TaAl3 in I4/mmm, cleavage on the (101) plane, D022 structure, cut between atomic planes 0.87 Å apart, with Al outermost on both sides | r2SCAN meta-GGA (remark: r2SCAN probably overstates the clean faces' magnetism) | energy per unit area to pull the two half-crystals rigidly apart by 1.05 Å: 2.385 J/m^2 | energy per unit area to pull the two half-crystals rigidly apart by 1.4 Å: 3.127 J/m^2 | energy per unit area to pull the two half-crystals rigidly apart by 1.9 Å: 3.816 J/m^2 | energy per unit area to pull the two half-crystals rigidly apart by 2.6 Å: 4.317 J/m^2 | energy per unit area to pull the two half-crystals rigidly apart by 3.6 Å: 4.570 J/m^2 | ideal work of separation (rigid, fully separated): 4.685 J/m^2
F-terminated Si(100)-(2×1) (one F per dimer atom), one impact of a neutral 50 eV Ar atom, 75° from the surface normal, b = 1.24 Å from F (1.5 Å above the top) and b = 0.74 Å from F (1.5 Å above the top), T_slab = 0 K, depth below the uppermost host atom, negative above | r2SCAN molecular dynamics (remark: one trajectory, not a mean) | kinetic energy of the substrate at t = 98.2 fs: 2.48 eV | kinetic energy of the substrate at t = 138.9 fs: 2.50 eV | kinetic energy of the substrate at t = 516.9 fs: 1.89 eV
reaction AlH2(EtCp)* → AlH2* + (EtCp)* on Al-terminated Ni2Al3(10-11) | harmonic transition-state theory on RPBE//rev-vdW-DF2 | log10 of the reverse rate constant in s⁻¹ at 300 °C, per site at unit coverages: 4.6 | log10 of the reactive sticking probability at 300 °C: -0.4
added Pt atom in a-Al2O3, charge state q = 0, lowest-energy site per supercell, averaged over supercells | HSE06 on r2SCAN geometries (remark: not checked against measurements; a learned potential made the glass) | solution energy relative to a free Pt atom: -2.41 eV
added Mg atom in a-Nb2O5, EF halfway between the valence and conduction band edges | r2SCAN meta-GGA (remark: not checked against measurements; a learned potential made the glass) | energetically favored charge state: 2 e
germanium (100) (clean p(2×2) asymmetric-dimer starting surface, HF uptake 4.7 nm⁻²), recoil ejection of H from the surface, H atom 0.16 Å below the topmost atom, with 1 H-Ge bond to the surface, recoil along the outward surface normal, 1.28 nm² cell, 0 K | PBEsol on r2SCAN geometries (remark: the same calculation in r2SCAN missed its lab check on differences between elements' cohesive energies) | single-point removal energy of neutral H with no geometry optimization: 3.22 eV
reaction Ru(C2H5)Cp(CO)2* → Ru(C2H5)(CO)2* + (Cp)* on Ru(10-15) precovered with 8.9 CO per nm², A = 1.69 nm² | harmonic transition-state theory on optB88-vdW//rev-vdW-DF2 (remark: the same calculation in rev-vdW-DF2 missed its lab check on clean surfaces' barriers; the barrier may be far too high, as the path may not begin at the reactant's lowest pose; DFT didn't follow the whole path; may be too fast, as any rise to the separated fragments isn't counted) | log10(kf/s⁻¹) at 200 °C: -1.1 | log10(kf/s⁻¹) at 300 °C: 1.4 | log10(kf/s⁻¹) at 400 °C: 3.2
gaseous La(vinyl)3, name: trivinyllanthanum | ωB97M-V without VV10//ωB97X-D3(BJ) | dipole moment: 2.30 D
a single Zn adatom on Ir(100) | r2SCAN+rVV10 | d(ad–Ir), shortest, most stable site: 2.55 Å | had at the global-minimum site (zero at the clean surface's outermost atom): 1.66 Å | net atomic charge from Bader analysis at the most stable site: 0.47 e | abs(ms) of the adatom from Hirshfeld partitioning, lowest-energy adsorption site: 0.00 μB
Zn4SeS3 in P-43m, Br on Se's site, an ordered alloy | r2SCAN meta-GGA | Q_Bader(Br), q = +1: -0.56 e
one F atom on free-standing monolayer 1H-WSe2 with two Se vacancies, one in each face and as close as they can be | rev-vdW-DF2 on r2SCAN+rVV10 geometries (remark: barely checked against measurements) | BE at the most stable site (vs. gas-phase atom, positive if bound): 4.10 eV | deepest-site energy referenced to half the gas-phase F2 energy, negative if favorable: -2.92 eV | energy of the deepest site relative to adsorption on the pristine sheet: -2.16 eV
tantalum hemicarbide in P-3m1, vacancy-assisted Na migration, replacing tantalum, with a tantalum-site vacancy as its partner | RPBE on r2SCAN geometries (remark: not checked against measurements) | Eb(solute–vacancy), with Eb > 0 for attraction: 1.38 eV